DFT results

| formula | symmetry | system | functional | remark | result |
|---|---|---|---|---|---|
| Co substituting for Al at the coincidence interface of Al-terminated θ-CuAl2(001) with Ti(0001) | - | one solute atom per 1.08 nm², matched at 3:15 surface cells, rotated by 15°, Ti strained by 0.1% and -3.6% | DFT (r2SCAN) | not checked against measurements; an idealized interface, with no sites tried inside the Ti; the partner has distorted; may depend strongly on the coverage; the host has moments that may be an artifact; the interface was relaxed in a higher electronic state; the conductor would break within itself first; the fracture surfaces are metastable | ΔE$_{FS}$ of a substitutional solute, bulk CuAl$_{2}$ site to CuAl$_{2}$ fracture surface (negative if bound) -0.34 eV |
| clean β2(2×4) reconstruction of GaAs(001) | - | neutral Se atom on As's site, periodic surface cell, 2.55 nm² | rev-vdW-DF2//r²SCAN+rVV10 | r2SCAN+rVV10 missed its lab check; the reference has a trapped carrier, so it depends on that one's depth | energy of segregation from the seventh to the first (top) atomic layer, negative when favourable -0.43 eV; energy of segregation from the seventh to the fifth atomic layer, negative when favourable -0.18 eV |
| bare Cu(111) surface | - | Cl atom (in a molecule with no bond to the surface; bonded to Si; one of 3 alike) of intact adsorbed Si(nPr)Cl3, surface concentration Γ = 1.14 nm⁻² | r²SCAN ΔSCF on r²SCAN+rVV10 geometries | not checked against measurements; at best metastable, as a reacted form is lower | core-level Cl 2p3/2 binding-energy shift (relative to Cl bonded to Si in gaseous Si(nPr)Cl3, after adding the adsorbate-free surface's work function) -1.03 eV; initial-state part of the Cl 2p3/2 shift (relative to Cl bonded to Si in gaseous Si(nPr)Cl3, after adding the adsorbate-free surface's work function) 0.81 eV; final-state (screening) part of the Cl 2p3/2 shift (relative to Cl bonded to Si in gaseous Si(nPr)Cl3, after adding the adsorbate-free surface's work function) -1.84 eV |
| aqueous Zr(OH)$_{3}$-OZr(OH)$_{3}$ + HF$_{2}$⁻ reaction (Zr–O cleavage, ZrO$_{2}$ cluster model) | - | 1 additional explicit water molecule(s), 1 M etchant, pathway starting with coordination of the new group to the metal | ωB97M-V/SMD//B3LYP-D4 | this method missed its lab check; the change with temperature is unreliable; the metal has fewer neighbors than in many solids, so may react far more easily than its film; the metal may hold too few waters; with so few waters the barrier may be far off; ωB97M-V's barriers on metals are below measured ones; forms with a further bridge, which can be much lower, were left out | Gibbs free energy barrier at 80 °C (largest rise from the reactants or any preceding minimum) 61.2 kJ mol⁻¹; log10 of the Eyring rate constant per bond (s⁻¹) at 80 °C and 1 M etchant 3.8 |
| missing silicon atom on the C11b WSi$_{2}$(103) surface terminated by a mixed silicon–tungsten layer | - | ideal bulk-truncated surface | r²SCAN + transition-state theory with r²SCAN vibrations | this method missed its lab check on pure metals' adatoms; this ideal face wouldn't be stable in equilibrium; may not be converged with the cell's size | lg(δD) for surface mass transport, δD in cm³/s, T = 100 °C, across [010], stoichiometric crystal -48.0; lg(δD) for surface mass transport, δD in cm³/s, T = 300 °C, across [010], stoichiometric crystal -34.4; lg(δD) for surface mass transport, δD in cm³/s, T = 400 °C, across [010], stoichiometric crystal -30.6 |
| Mo3Si | Pm-3n | Ge on Si's site, rich limits set by the pure elements or spontaneous vacancies, ignoring other compounds | RPBE on r²SCAN geometries | not checked against measurements | defect formation energy of dissolved Ge, Mo-rich chemical potentials, bulk Ge reference -0.52 eV; defect formation energy of dissolved Ge, Si-rich chemical potentials, bulk Ge reference 0.70 eV |
| zinc-blende SiGe | F-43m | B on Si's site next to interstitial F, an ordered alloy, charge -1, spin 1/2, about C3v symmetry, nucleus: Si with 4 Ge at 2.40 to 2.41 Å, 5.97 Å from the atom with the most spin, mean of 6 alike | r²SCAN on HSE06 geometries | this charge is never the stable one; probably depends on the cell's size | integrated spin magnetization in the atom's Voronoi volume 0.009 electrons |
| amorphous In-Ga-Zn oxide (In:Ga:Zn = 2:3:1) | - | O atom (neighbours Ga at 1.86 Å (which has 4 O), Zn at 1.91 Å (4 O), In at 2.11 Å (5 O)), defect-free, quenched sample 7, 1 eV broadening, energy scale calibrated to ZnO's measured peak | r²SCAN with a full core hole | not checked against measurements; a learned potential made the glass | O K-edge absorption cross section at the 1st of 3 peaks 1.09 Mb; O K-edge absorption cross section at the 2nd of 3 peaks 0.91 Mb; O K-edge absorption cross section at the 3rd of 3 peaks 0.48 Mb |
| ordered Hf$_{0.5}$Zr$_{0.5}$O$_{2}$ | Pc | Ta-vacancy pair (Ta$_{Hf}$–V$_{Hf}$), polar orthorhombic phase, Hf and Zr in alternate (001) planes, charge -3, atom: O with 2 Zr at 2.05 to 2.10 Å and 1 Hf at 2.12 Å, 2.3 Å from the defect | PBEsol ΔSCF on r²SCAN geometries | such values missed their lab check | O 1s BE shift referenced to the same crystallographic site in the pristine host -1.15 eV; O 1s core-level binding energy shift relative to the average over O sites in the perfect crystal -0.93 eV |
| Al$_{2}$SiO$_{5}$ (amorphous) | - | reaction Al-O + H2 → Al-H + H-O of one molecule with one Al-O bond, at a typical 1.74 Å bond making Al–O–Al angles of 100° and 129°, target Al bonded to 4 O, leaving O to 3 Al | PBE0-D3(BJ) on r²SCAN+rVV10 geometries | barely checked against measurements; a learned potential made the glass; other bonds change too; probably about 0.2 eV too low, to judge by coupled cluster on molecules; the search is unsure in glasses with a metal; the attacked bond doesn't fully break; a higher saddle may lie on the way | transition-state energy relative to the gas-phase molecule and pristine glass 2.45 eV; E$_{a}$ (from the molecule's lowest state next to the bond) 1.44 eV |
| reaction Ni(dmap)2* → Ni(CH3N(CH3)CH2C(CH3)O)(dmap)* + H* on Ni/Si-terminated NiSi(111) precovered with 2.6 N(CH3)2 per nm² | - | 1.54 nm² cell, dmap: 1-dimethylamino-2-propoxide | rev-vdW-DF2 | this method missed its lab check on clean surfaces' barriers; the layer rearranges into a higher form than its reference, and a lower one may exist; a lower path, on which other bonds change too, may exist; any barrier to entering the layer is left out | E$_{TS}$ relative to the gas-phase reactant -0.42 eV |
| Mg-doped polar orthorhombic Hf$_{0.5}$Zr$_{0.5}$O$_{2}$ (Pca2₁) with Mg on 6.25% of cation sites and charge-compensating vacancies on 3.12% of O sites | - | epitaxial constraint: polar phase (001), biaxial strain +2%, orientation of lowest energy for this phase, 1 SQS, Hf$_{15}$Zr$_{15}$Mg$_{2}$O$_{62}$ | r²SCAN+rVV10 | not checked against measurements | ΔE vs. polar Pca21 film -14.5 meV per formula unit |
| molybdenum phosphide | P$\bar{6}$m2 | V_Mo–F complex, F with 2 Mo and 4 P neighbors, incl. Mo vacancy formation, μ_F from HF with H$_{2}$ as product, μ_Mo from pure Mo | r²SCAN+rVV10 on rescaled r²SCAN geometries | not checked against measurements | dissolution energy neglecting zero-point vibrations 3.76 eV; energy of solution corrected for zero-point vibrations using r2SCAN frequencies 3.71 eV |
| isolated slab with 6 metal-atom layers built from bulk ferroelectric Pca21 HfO$_{2}$ in the (100) orientation | - | c as the polar axis, uptake of 1 H$_{2}$O per surface in a 25 Å² cell | HSE06 on r²SCAN+rVV10 geometries | not checked against measurements; the bare film is only metastable; sensitive to the arrangement of H | IP − IP_bare (each from the bulk valence band edge and averaged over both faces) -0.81 eV |
| amorphous gallium-zinc oxide (5:1 Ga:Zn) | - | Ga atom (bonded to 4 O and 1 H; to 5 O without the defect; 2.08 Å from the defect) at an O vacancy holding two H (charge +2; as one H on metal and a hydroxyl; the missing O was bonded to 2 Ga and 1 Zn; nearest metals Ga at 1.8 Å, Ga at 2.1 Å, Zn at 2.5 Å, Ga at 2.9 Å and Ga at 3.1 Å) | LAK on r²SCAN geometries | such values missed their lab check; a learned potential made the glass; the sign means little, as η is near 1 | ⁷¹Ga quadrupolar coupling constant C_Q -18.3 MHz |
| H diffusion away from the bulk at the Si-terminated ZrSi$_{2}$(021) surface | - | axes c < a < b, 1.6 H atoms/nm², from its most stable site 2.58 to 5.16 Å deep to that up to 2.58 Å deep | rev-vdW-DF2 | not checked against measurements | overall barrier height excluding zero-point energy 0.23 eV; ZPE correction to the activation energy -0.04 eV; frequency prefactor evaluated at 300 °C 9.7e+12 s⁻¹ |
| 4H-silicon carbide | P6$_{3}$mc | Mo substituting for Si (Mo$_{Si}$), 4H polytype, charge -1, spin 3/2, on the quasi-cubic site of Si, about Cs symmetry, nucleus: Si with 4 C at 1.85 to 1.91 Å, 3.16 Å from the atom with the most spin, mean of 2 alike | r²SCAN on HSE06 geometries | the isotropic part lacks core polarization | isotropic HFCC of ²⁹Si -17.0 MHz; silicon-29 dipolar hyperfine coupling constant (A∥ − A$_{iso}$)/2 -0.78 MHz |
| amorphous indium-zinc oxide (1:1 In:Zn) | - | O atom (bonded to 2 In and 2 Zn at 2.03 to 2.21 Å), non-defective cell, melt-quench realization 7 | HSE06 on r²SCAN geometries | such values missed their lab check; a learned potential made the glass | ¹⁷O NMR quadrupolar coupling parameter C_Q -3.85 MHz |
| clean nickel (111) surface | - | ordered monolayer of the phosphonic acid C18H39O3P (R-PO(OH)2 → RPO3H* + ½ H2, R = octadecyl), Γ = 3.21 molecules nm⁻², 1/cell | optB88-vdW on rev-vdW-DF2 geometries | not checked against measurements | ΔE$_{rxn}$ per molecule (vs uncoated surface + gas, negative if favourable) -3.65 eV |
| an O vacancy near the interface of SiO2 on Si0.5Ge0.5(001) strained to Si | - | 0.9 Å into the Si0.5Ge0.5 from interface 1, total charge 0, reaction: Si-Si + HCl → Si-Cl + H-Si | HISS | one path at one site in one model; not checked against measurements | activation energy of the forward reaction 0.74 eV; reverse barrier 2.14 eV; E$_{FS}$ − E$_{IS}$ -1.40 eV |
| a single Ag adatom at an A step (with a square microfacet) of Ir(111) | - | - | transition-state theory on PBEsol with r²SCAN+rVV10's prefactor | the same calculation in r2SCAN+rVV10 missed its lab check on barriers; only a scale, as the barrier is under 3 kT | jump rate per path over the step edge to the lower terrace at 400 °C 6.6e+10 s⁻¹ |
| ordered Mg$_{0.5}$Zn$_{0.5}$Se | P$\bar{4}$m2 | Cl in an interstitial position (Cl$_{i}$), ordered alloy | r²SCAN+rVV10 with HSE06 band edges | a lower state may be missing; a further charge may be stable; the guest may have taken a host atom's site | maximum stable charge state 1 e |
| baddeleyite (zirconia) | - | Os substituting for Zr (Os$_{Zr}$), charge 0, spin 1, about C1 symmetry, nucleus: O with 3 Zr at 2.07 to 2.15 Å, 2.81 Å from the atom with the most spin | DD-PBE0 on HSE06 geometries | - | isotropic ¹⁷O HFCC -7.51 MHz; ¹⁷O dipolar hyperfine coupling T (A∥ = a$_{iso}$ + 2T) -2.19 MHz; ¹⁷O quadrupole coupling constant 1.71 MHz; integrated spin magnetization in the atom's Voronoi volume 0.029 electrons |
| the first transition state in the aqueous cleavage of the Si-Si bond of SiH(OH)-Si on an edge of a ten-atom cage cut from silicon and capped with H, as on a (100) face (a cluster model of silicon) by F⁻ with NH4⁺ | - | 3 further explicit waters, etchant at 1 mol/L, its parts already together, associative path; at this point: Si-F forms | B3LYP-D4/C-PCM | - | interatomic distance r(Si-Si) for the bond to the departing group 2.341 Å; abs(ν$_{imag}$) 84 cm^-1; Si-F distance (forming bond) 2.317 Å; angle of the bond being formed to the leaving-group bond 82 deg |
| gas-phase conversion of Ta(N(CH$_{3}$)$_{2}$)5 to Ta(N(CH$_{3}$)$_{2}$)4(SiHCl$_{2}$) by SiH$_{2}$Cl$_{2}$ with elimination of HN(CH$_{3}$)$_{2}$ | - | - | PW6B95-D3(BJ)//ωB97X-D3(BJ) | not checked against measurements | enthalpy of the singlet transition state for step 2 of 2 relative to the separated reactants at 298 K 64.2 kJ mol⁻¹ |
| (101)-oriented alpha-cristobalite SiO$_{2}$ with a silanol number of 4.9 OH/nm2 (all single silanols) | - | reaction O-W(NtBu)2(NMe2)* → O-WH(NtBu)2* + MeN=CH2 (β-hydride elimination; following O-H* + W(NtBu)2(NMe2)2 → O-W(NtBu)2(NMe2)* + HNMe2; the grafted W is bonded to one O of the surface), slab area 1.63 nm² per cell | HSE06-D3(BJ)//r²SCAN+rVV10 | - | computed gap between the highest occupied and lowest unoccupied levels of the unreacted thin slab (surface states included) 5.09 eV; highest occupied orbital energy E$_{HOMO}$ of the unreacted slab (vacuum level at zero) -6.15 eV; lowest unoccupied energy level of the starting slab with respect to vacuum -1.06 eV; computed thin-slab band gap including surface states at the transition state 3.74 eV; computed energy gap of the reacted thin slab including surface states once any gaseous product has left 4.74 eV; vacuum-referenced highest occupied level of the reacted slab once any volatile product has desorbed -6.79 eV |
| aqueous-phase B–O bond breaking in the BF$_{2}$-OSi(OH)$_{3}$ borosilicate-glass cluster model by HF and HCl | - | 3 extra explicit H2O, [preassociated etchant] = 1 M, associative mechanism | PBE0-D3(BJ)/SMD//B3LYP-D4 | this method missed its lab check; in ωB97M-V/SMD it lies below a neighboring minimum, so is no barrier from that side | Gibbs free energy of the second transition state (H transfer) relative to the separated reactants at 25 °C -29.7 kJ mol⁻¹ |
| Cr adatom on Al(111) | - | - | r²SCAN+rVV10 | this method missed its lab check on metal adatoms | adatom adsorption energy, E$_{ads}$ = E(slab+atom) − E(slab) − E(atom) -2.025 eV |
| IrAl | Pm-3m | Pt on Al's site | DFT (r2SCAN) | not checked against measurements; the ideal crystal is unstable in this method; may not be converged with the cell's size | solution energy of Pt relative to bulk Pt and bulk Al 2.86 eV |
| two-dimensional WS$_{2}$ monolayer | - | one impact of a neutral 25 eV H atom, at normal incidence, trajectory 0.49 Å from the outermost S and 1.42 Å from W lying 1.6 Å below the top, 0 K substrate, depths referenced to the uppermost host atom, positive downward, negative above it | r²SCAN molecular dynamics | the pseudopotentials make the closest collision's repulsion too low; one trajectory, not a mean | distance of the incident particle from the nearest target atom 6.1 fs into the simulation 1.28 Å; distance of the incident particle from the nearest target atom 7.4 fs into the simulation 0.68 Å; distance of the incident particle from the nearest target atom 12.5 fs into the simulation 1.26 Å; distance of the incident particle from the nearest target atom 19.3 fs into the simulation 1.50 Å; distance of the incident particle from the nearest target atom 26.6 fs into the simulation 2.15 Å; distance of the incident particle from the nearest target atom 32.6 fs into the simulation 3.10 Å |
| reaction Ti(N(CH3)2)2Cl2* → Ti(N(CH3)2)2Cl* + Cl* on Al-terminated Al3Ti(110) precovered with 17.1 H per nm² | - | cell cross-section 1.4 nm^2 | rev-vdW-DF2 | this method missed its lab check on clean surfaces' barriers; the barrier may be far too high, as the path may not begin at the reactant's lowest pose; the layer rearranges into a higher form than its reference, and a lower one may exist; the search may have missed a lower arrangement of the layer; any barrier to entering the layer is left out | E$_{TS}$ relative to the gas-phase reactant -0.77 eV |
| hexagonal lanthanum oxide | - | Al substituting for La (Al$_{La}$), charge -1, Cs but nearly C3v symmetry, local vibrational mode: the 3rd highest of 4, mostly of atoms other than the defect's Al | HSE06 at r²SCAN's lattice | its lab check passed, but had no case like this | mode frequency (harmonic) 666 cm^-1 |